{"formula": "K2ScInO4", "sg": "P-3m1", "case": "1/1 superlattice", "xc": "mBJ", "median energy of optical excitations [eV]": 9.769}
{"formula": "orthorhombic Ti3Sn", "xc": "hybrid DFT (HSE06)", "calculated VBM–CBM gap [eV]": 0.00}
{"formula": "Ta3Ni2", "sg": "I4/mmm", "xc": "PBEsol+DMFT", "largest screened d-shell local moment in the paramagnetic phase [μ_B]": 0.042, "largest instantaneous d-shell magnetic moment [μ_B]": 1.041, "m*/m_band": 1.085}
{"formula": "Ca2LuGeN", "sg": "P4/mmm", "xc": "SevenNet-0 (machine-learned potential)", "formation energy per atom [eV per atom]": -0.94}
{"formula": "Pt5Ru", "sg": "Cmmm", "xc": "DFT (r2SCAN)", "electronic density of states near the Fermi level (within about 0.4 eV) [states/eV per atom]": 1.409}
{"formula": "CaCu2Sn2", "sg": "C2/m", "xc": "optPBE-vdW", "electronic density of states near the Fermi level (within about 0.4 eV) [states/eV per atom]": 0.370}
{"formula": "Ti4WRu3", "sg": "P4/mmm", "xc": "DFT (r2SCAN)", "a [Å]": 3.076, "unit-cell parameter c [Å]": 12.50, "mass per unit volume [g/cm³]": 9.525, "average nearest-neighbor distance [Å]": 2.667, "mean interatomic distance between titanium and its 8 nearest neighbouring atoms [Å]": 2.678}
{"formula": "Sc4AuCuAgCd", "sg": "R-3m", "case": "2/2 superlattice", "xc": "optPBE-vdW", "volume [Å³/atom]": 20.0}
{"formula": "ordered ZnSe0.5S0.5", "sg": "P4/nmm", "case": "4/4 superlattice", "xc": "DFT (r2SCAN)", "mass per unit volume [g/cm³]": 5.720, "average nearest-neighbor distance [Å]": 2.522, "a [Å]": 3.676, "unit-cell parameter c [Å]": 20.77, "mean interatomic distance between selenium and its 6 nearest neighbouring atoms [Å]": 2.638, "mean interatomic distance between sulfur and its 6 nearest neighbouring atoms [Å]": 2.560}
{"formula": "Zr4MnFeZn2", "sg": "P4/mmm", "case": "1/1 superlattice", "xc": "DFT (r2SCAN)", "calculated VBM–CBM gap [eV]": 0.00}
{"formula": "ErIrGe3", "sg": "I4mm", "xc": "BEEF-vdW", "calculated VBM–CBM gap [eV]": 0.00}
{"formula": "chalcopyrite MgSiAs2", "sg": "I-42d", "xc": "PBEsol+D3(BJ)", "electron effective mass m* [m_0]": 0.34}
{"formula": "Na2SrSeS", "sg": "P-3m1", "case": "2/2 superlattice", "xc": "DFT (r2SCAN)", "formation energy per atom [eV per atom]": -1.71}
{"formula": "VSeS", "sg": "P3m1", "case": "3 + 3 superlattice", "xc": "vdW-DF-cx", "calculated VBM–CBM gap [eV]": 0.00}
{"formula": "Ca2PdIrIn", "sg": "Pmmn", "case": "2/2 superlattice", "xc": "PET-OMAD-S (machine-learned potential)", "bulk modulus B [GPa]": 76}
{"formula": "NaSrZnBi", "sg": "F-43m", "xc": "hybrid DFT (HSE06)", "volume [Å³/atom]": 30.0}
{"formula": "Ba2TaNbO6", "sg": "P4/mmm", "case": "1 + 1 superlattice", "xc": "HSE03", "calculated VBM–CBM gap [eV]": 0.00}
{"formula": "Zr2Ta2FeCo", "sg": "P4212", "case": "1 + 1 superlattice", "xc": "MACE-MPA-0 (machine-learned potential)", "formation energy per atom [eV per atom]": -0.15}
{"formula": "TiHfCN", "sg": "C2/m", "xc": "HISS", "electronic density of states near the Fermi level (within about 0.4 eV) [states/eV per atom]": 0.228}
{"formula": "BaAu3Ga", "sg": "I4mm", "xc": "DFT (PBEsol)", "formation energy per atom [eV per atom]": -0.54}
{"formula": "Fe3Co2Ir2Cu", "sg": "P4mm", "case": "1/1 superlattice", "xc": "MACE-MPA-0 (machine-learned potential)", "bulk modulus B [GPa]": 201}
{"formula": "Ni2Pd2Si", "sg": "Cmmm", "case": "1 + 1 superlattice", "xc": "DFT (r2SCAN)", "mean interatomic distance between nickel and its 2 nearest neighbouring atoms [Å]": 2.296}
{"formula": "VAgAu", "sg": "Cm", "case": "1/1 superlattice", "xc": "DFT (r2SCAN)", "formation energy per atom [eV per atom]": 0.16}
{"formula": "ordered IrSi0.5Ge0.5P", "sg": "Pm", "case": "2/2 superlattice", "xc": "DFT (PBEsol)", "formation energy per atom [eV per atom]": -0.59}